Calculated properties

When neutral interstitial hydrogen (H_i) in zirconium trialuminide (ZrAl3) in No. 12 (32-atom cell, Al-rich growth conditions) is calculated with PET-MAD-S 1.6 (machine-learned potential), the formation energy E_f is 0.29 eV.